H_i defect in amorphous In-Nb oxide, cation ratio In:Nb = 5:1 / HSE06 (relaxed in HSE06) (remark: a learned potential made the glass; not checked against measurements) / standard deviation over sites of the lowest single-hop barrier (charge +1, the proton moves to another O): 0.27 eV
H_i defect in amorphous In-Hf oxide, cation ratio In:Hf = 5:1 / HSE06 (relaxed in HSE06) (remark: a learned potential made the glass; not checked against measurements; in r2SCAN it would probably ionise first at some sites) / standard deviation over sites of the lowest single-hop barrier (charge -1, H moves among the metals): 0.35 eV
F interstitial in 5:1:3 (In:Ga:Zn) amorphous In-Ga-Zn oxide / DD-PBE0 (remark: a learned potential made the glass; not checked against measurements; a lower hop is often missed; one hop doesn't show how mobile it is) / standard deviation over sites of the lowest single-hop barrier (charge -1, F moves to another place): 0.36 eV
O interstitial in 3:2:1 (In:Ga:Zn) amorphous In-Ga-Zn oxide / r²SCAN (remark: a learned potential made the glass; not checked against measurements; it may sooner change its charge at some sites; a lower hop is often missed) / standard deviation over sites of the lowest single-hop barrier (charge -2, the spare oxide ion moves on): 0.26 eV
V_O containing one H in amorphous In_2Ga_1Zn_2O_x / DD-PBE0 (remark: a learned potential made the glass; not checked against measurements; in r2SCAN it would probably ionise first at some sites) / standard deviation over sites of the lowest single-hop barrier (charge +1, from H on metal to a hydroxyl): 0.27 eV
F_i defect in amorphous In-Ga oxide, cation ratio In:Ga = 2:1 / HISS (remark: a learned potential made the glass; not checked against measurements; a lower hop is often missed; one hop doesn't show how mobile it is) / standard deviation over sites of the lowest single-hop barrier (charge -1, F moves to another place): 0.61 eV
H-occupied O vacancy in amorphous In-Sn oxide with In:Sn = 1:1 / r²SCAN (remark: a learned potential made the glass; not checked against measurements) / standard deviation over sites of the lowest single-hop barrier (charge +1, from H on metal to a hydroxyl): 0.19 eV
F-for-O substitution in amorphous In-Zn oxide with 1 In to every 3 Zn / DD-PBE0 (remark: a learned potential made the glass; not checked against measurements; a lower hop is often missed; one hop doesn't show how mobile it is) / standard deviation over sites of the lowest single-hop barrier (charge +1, F moves to another place): 0.49 eV
H-occupied O vacancy in amorphous In-Ti oxide with In:Ti = 5:1 / HISS (remark: a learned potential made the glass; not checked against measurements; in r2SCAN it would probably ionise first at some sites) / standard deviation over sites of the lowest single-hop barrier (charge +1, from H on metal to a hydroxyl): 0.53 eV / standard deviation over sites of the lowest single-hop barrier (charge +1, H moves among the metals): 0.77 eV
Cl interstitial in 1:1:4 (In:Ga:Zn) amorphous In-Ga-Zn oxide / HSE06 (relaxed in HSE06) (remark: a learned potential made the glass; not checked against measurements; a lower hop is often missed; one hop doesn't show how mobile it is) / standard deviation over sites of the lowest single-hop barrier (charge -1, Cl moves to another place): 0.67 eV
V_O defect in amorphous In-Ga-Sn oxide, In/Ga/Sn = 4/1/1 / DD-PBE0 (remark: a learned potential made the glass; not checked against measurements) / standard deviation over sites of the lowest single-hop barrier (charge +2, the vacancy moves): 0.43 eV
V_O containing one H in amorphous In_4Ga_2Zn_3O_x / DD-PBE0 (remark: a learned potential made the glass; not checked against measurements; in r2SCAN it would probably ionise first at some sites) / standard deviation over sites of the lowest single-hop barrier (charge +1, H moves among the metals): 0.52 eV